Q: What does DD-r²SCAN give for a Mg dopant on a Si site (Mg$_{\mathrm{Si}}$) in low quartz (silicon(IV) oxide) (energetically preferred configuration in each charge state) (remark: not checked against measurements)?
A: The transition level above valence band (-1/-2) is 4.87 eV, the pressure coefficient of the transition level's height above the valence band (-1/-2) is -11 meV/GPa and the pressure coefficient of the transition level's depth below the conduction band (-1/-2) is 140 meV/GPa.

Task: estimate the HSE06 result for a Cr dopant on an Al site (Cr$_{\mathrm{Al}}$) in cubic aluminum monophosphide (remark: less sure for a partly filled d or f shell; this method missed its lab check).
Answer: transition level above valence band (+1/0) 0.53 eV, transition level below conduction band (+1/0) 1.76 eV, transition level above valence band (0/-1) 1.39 eV and transition level below conduction band (0/-1) 0.89 eV